Computed values

## gaseous BCl(NH2), name: amidochloroboron
ωB97M-V without VV10//ωB97X-D3(BJ) results
remark: not checked against measurements
mean static electronic polarizability: 6.27 Å³

## LiAl (lithium aluminide) (space group #227), aluminum vacancy defect (VAl)
PBEsol + transition-state theory with r2SCAN vibrations results
remark: the same calculation in r2SCAN missed its lab check on diffusion in compounds; its lowest form is Li vacancy plus Li on Al's site
log10 of the defect's own diffusion coefficient in cm²/s at 300 °C: -12.5

## reactant complex for gas-phase abstraction from RuOF4 by atomic hydrogen to give RuOF3 and HF, total electron spin 1/2
r2SCAN-D4//ωB97X-D3(BJ) results
remark: not checked against measurements
enthalpy at 298 K relative to the separated reactants: 0.3 kJ/mol

## the second transition state in the aqueous cleavage of the Si-O bond of SiF2-O in the ring SiF2O(SiH2O)3 (a cluster model of SiO2) by OH⁻, 3 further explicit waters, etchant at 1 mol/L, associative path; at this point: Si-O breaks
ωB97M-V/SMD//B3LYP-D4 results
Si-O Wiberg bond order (bond to the leaving group): 0.14
intrinsic atomic orbital charge on the central Si: 2.01 e
intrinsic atomic orbital charge on the leaving O: -1.04 e

## wurtzite beryllia (space group #186), silicon dopant on a beryllium site (SiBe), direction-averaged, at a neutral defect density of 1e20 cm^-3
HSE06 (partly with r2SCAN force constants) + T-matrix and Boltzmann transport results
remark: the same calculation in r2SCAN missed its lab check
lattice thermal conductivity at 300 K (free paths limited by boundaries to 20 nm): 40.8 W/(m K)
lattice thermal conductivity at 300 K (free paths limited by boundaries to 100 nm): 77.9 W/(m K)
lattice thermal conductivity at 300 K (free paths limited by boundaries to 1000 nm): 109 W/(m K)

## the reaction Ir(cod)Cp(g) + 13 NH3(g) → Ir(s) + 13 HCN(g) + 43/2 H2(g), cod: 1,5-cyclooctadiene
r2SCAN+rVV10//rev-vdW-DF2 results
remark: this method missed its lab check, putting depositions too far uphill
electronic reaction energy: 30.56 eV
reaction free energy with each gas at 1 bar (200 °C): 12.19 eV
reaction free energy with each gas at 1 bar (300 °C): 9.40 eV
reaction free energy with each gas at 1 bar (400 °C): 6.55 eV

## α-cristobalite SiO2(101) with 4.9 single silanols per nm², O atom (in a molecule with no bond to the surface; bonded to C; accepting 2 H bonds from O) of intact adsorbed acetylacetone (enol), coverage 0.61 per nm²
r2SCAN on r2SCAN+rVV10 geometries results
Bader charge of O (ground state): -1.20 e
Bader charge of O (with the core hole, counting its charge): -0.71 e
adsorbate's gain of Bader electrons with the core hole (which overstates the charge transfer): 0.08

## gaseous TaCl4(OtBu), name: (tert-butoxo)tetrachlorotantalum
ωB97M-V without VV10//ωB97X-D3(BJ) results
dipole moment: 4.89 D

## N-doped 3C-SiC (F-43m, 7.6×10²⁰ cm⁻³, 1.56% of Si sites substituted), regular array of uncharged dopant atoms, r2SCAN-optimized cell of the undoped host, site point group 3m, spin-orbit effects omitted
r2SCAN results
remark: not checked against measurements
share of the conduction band edge on N: 1.4 %
spin splitting of the conduction band edge (minority minus majority): -0.023 eV

## HfO2:La (Pca2₁, 12.5% cation-site substitution, 3.12% of O sites vacant for charge balance), (001)-oriented film, ε = 0% (biaxial), one Hf28La4O62 special quasirandom structure, monodomain, x1 along the long cell axis, x3 along P referenced to fluorite
r2SCAN results
remark: not checked against measurements
elastic constant C44: 76 GPa
elastic constant C55: 58 GPa
elastic constant C66: 82 GPa

## thermal ALD of RuAl on Al-terminated RuAl(100) from Ru(Me-amd)2(CO)2, then AlCl3, then H2, doses: 10 Pa for 2 s then 100 Pa for 10 s then 100 Pa for 10 s, with 5 s purges, Me-amd: N,N'-dimethylacetamidinate
a mean-field microkinetic model on r2SCAN+rVV10//rev-vdW-DF2 (worse than guessing on published processes) results
remark: this model missed its lab check; depends on steps whose barriers are unknown; growth from the precursor alone may be false; the precursor already loosens a ligand as it lands; the model has no sink for the precursor's carbon, so any that stays limits growth; no growth of RuAl, with solid C favoured; that may be false, as this functional puts deposition too far uphill
net Al growth per cycle (100 °C): 0.00 atoms/nm²
net Ru growth per cycle (100 °C): 0.00 atoms/nm²
net Al growth per cycle (200 °C): 0.00 atoms/nm²
net Ru growth per cycle (200 °C): 0.00 atoms/nm²
net Al growth per cycle (300 °C): 0.00 atoms/nm²
net Ru growth per cycle (300 °C): 0.00 atoms/nm²

## bare W(110) surface, ordered monolayer of the thiol C7H8S (R-SH → RS* + ½ H2, R = benzyl), packing density 4.72 molecules/nm², 2 per supercell
r2SCAN+rVV10 on rev-vdW-DF2 geometries results
remark: this kind of calculation missed its lab check; such changes were mostly too negative
change in work function on coating: -1.69 eV

## gas-phase dissociative ionization e⁻ + HfF4(py) → HfF3(py)⁺ + F + 2 e⁻, py: pyridine
PBE0-D3(BJ)//ωB97X-D3(BJ) results
remark: not checked against measurements
thermochemical threshold energy at 0 K: 12.01 eV

## homolytic cleavage of the Rh–Br bond in gaseous RhBr
CCSD(T)//ωB97X-D3(BJ) results
remark: not checked against measurements; includes a large, rough spin-orbit shift; a ground state's spin is unsure; an atom's spin-orbit lowering may be too small
bond dissociation energy at 0 K: 3.03 eV

## (Y_Zr, V_O) defect pair at the 180° domain wall parallel to (100) in the polar orthorhombic Pca2₁ phase of ZrO2, with the tetragonal pattern reversed and the polar layers in register, charge +1, defect at (0, 0, 0) and (0.25, -0.25, 0.25) of the non-polar parent's cell, 3-fold O site, one defect per 51 Å² of wall
PBEsol on r2SCAN+rVV10 geometries results
remark: not checked against measurements; the defect changes its form as the wall passes; uncorrected for its images' field, which can attract the wall
size of its energy difference between the two domains: 0.003 eV

## CHNH on Si/Ti-terminated Ti5Si3(0001)
rev-vdW-DF2 results
remark: this method missed its lab check; the program warned about an electronic state
formation energy (against CH4(g), NH3(g) and H2(g)): -0.62 eV

## 2×1-reconstructed Si(100) with each dimer atom terminated by one H, reaction Si-H* + Hf(NEtMe)4 → Si-NEtMe* + HfH(NEtMe)3 (ligand's swap with surface hydrogen), cell cross-section 1.18 nm² parallel to the surface
r2SCAN+rVV10 results
remark: not checked against measurements
overall barrier (largest rise from any state to a later one, desorption included): 1.27 eV

## pseudomorphic iridium on palladium (100)
PBEsol results
remark: the same calculation in r2SCAN+rVV10 missed its lab check on wetting
energy per atom to add monolayer 1 from the unstrained bulk metal (negative if it wets): 0.89 eV
energy per atom to add monolayer 2 from the unstrained bulk metal: -0.18 eV
energy per atom to add monolayer 3 from the unstrained bulk metal: 0.02 eV
change in surface energy from the first monolayer, against the bulk metal: 1.90 J/m²
binding energy per atom of the first monolayer against free atoms (positive if bound): 7.48 eV
energy per atom to bury the first monolayer under the substrate's top layer: -0.60 eV

## F substituted for one Ta atom 0.9 Å beneath the N-terminated (10-11) surface of ε-TaN, off-site relaxation of F
rev-vdW-DF2 results
remark: this method missed its lab check on pure metals; metastable, as the impurity lies over 1 eV lower away from the site
substitution energy (F taken from gaseous HF minus ½ H2, Ta returned to solid Ta): 1.66 eV
segregation energy (from the like site 3.3 Å deep, negative if this site is favored): -2.74 eV

## CaF2 bulk phase (space group Fm-3m), etch reaction CaF2(s) + CH3COOH(g) → CaF(CH3COO)(g) + HF(g)
r2SCAN+rVV10 results
overall reaction energy per atom removed: 4.20 eV

## Si dangling bond (backed by one Ge, one O and one Si) near the interface of HfO2/SiO2 on Si0.5Ge0.5(001) strained to Si, 0.4 Å into the Si0.5Ge0.5 from interface 4, the lower (001) face of Si0.5Ge0.5 against SiO2, total charge +1, reaction: Si-H + H on an anion → bare Si + H2
HISS + transition-state theory with a kT/h prefactor results
remark: one path at one site in one model; the reactants have a lower arrangement; the same calculation in HSE06 missed its lab check
log10 of the zero-point-corrected forward rate per second (at 125 °C): 2.0
log10 of the zero-point-corrected forward rate per second (at 400 °C): 6.7

## hydroxylated m-HfO2(-111) with terminal and bridging OH coverages of 2.3 and 2.3 nm⁻², C atom (bonded to O and 2 C) of intact adsorbed acetylacetone (enol), coverage = 0.76/nm2
r2SCAN ΔSCF on r2SCAN+rVV10 geometries results
remark: not checked against measurements; at best metastable, as a reacted form is lower; a bond of the surface opens
core-level C 1s binding-energy shift (relative to C bonded to O and 2 C in gaseous Hacac, 1.25, 1.43 and 1.50 Å from its heavy neighbours): -1.69 eV
initial-state part of the C 1s shift (relative to C bonded to O and 2 C in gaseous Hacac, 1.25, 1.43 and 1.50 Å from its heavy neighbours): -0.33 eV
final-state (screening) part of the C 1s shift (relative to C bonded to O and 2 C in gaseous Hacac, 1.25, 1.43 and 1.50 Å from its heavy neighbours): -1.36 eV

## aqueous reaction Si(NH2)3-NH2 + HF + H3O⁺ (Si–N cleavage, silicon nitride cluster model), associative route in 1 M pre-associated etchant with 3 extra explicit solvent waters
PBE0-D3(BJ)/SMD//B3LYP-D4 results
remark: this method missed its lab check; the change with temperature is unreliable; ωB97M-V's Si-N barriers are far below those from measured etch rates
log10 of the Eyring rate per bond in s⁻¹ (80 °C, 1 mol/L of preassociated etchant): 7.3

## sodium–cadmium neutral-atom pair in isolation, lowest-energy spin-unrestricted solution found
scalar-relativistic r2SCAN results
expectation value of S² (1.1 Å apart): 0.80
expectation value of S² (1.2 Å apart): 0.77
expectation value of S² (1.3 Å apart): 0.76
expectation value of S² (1.4 Å apart): 0.76
expectation value of S² (1.5 Å apart): 0.76
expectation value of S² (1.6 Å apart): 0.76